{"formula": "clean amorphous InGaZnO4 surface", "case": "C atom (in C2H6N; bonded to 3 H and N; one of 2 alike) of reacted ZrCp(NMe2)3 (split into C9H17N2Zr (on O and Zn) and C2H6N (on Ga)), coverage 0.86 × 10¹⁴ cm⁻²", "xc": "PBEsol ΔSCF on r2SCAN+rVV10 geometries", "remark": "not checked against measurements; one small patch, and a learned potential made the glass; other products may be lower", "C 1s CLS w.r.t. C coordinated to 3 H and 1 N in the free CpZr(NMe2)3 molecule [eV]": 0.09}